Calculations on Rh2AgAuP4O16 (C2/m, monoclinic) with r²SCAN yield a V/N of 11.9 A^3/atom.

With PET-OMAD-S (machine-learned potential), we obtain for TiNbSi4 (F222, orthorhombic) a V/N of 14.1 A^3/atom.

Calculations on ZrTi3Ni4Ge4 (P-43m, cubic) with MACE-MPA-0+D3(BJ) (machine-learned potential) yield a V/N of 15.1 A^3/atom.

Calculations on Ta5NbIn2 (I4/mmm) with optB88-vdW yield a V/N of 19.1 A^3/atom.

Calculations on ZnSc2Se4 (Fd-3m) with GGA-PBEsol yield a V/N of 23.2 A^3/atom.

Calculations on B8C4Se3S (C2, monoclinic) with GGA-PBEsol yield a V/N of 9.5 A^3/atom.

Calculations on La2YSb3O8I2 (I4mm, tetragonal) with r²SCAN yield a V/N of 18.5 A^3/atom.

Calculations on Y3RhPd2In2Sn (Amm2, orthorhombic) with PET-OMat-S (machine-learned potential) yield a V/N of 21.8 A^3/atom.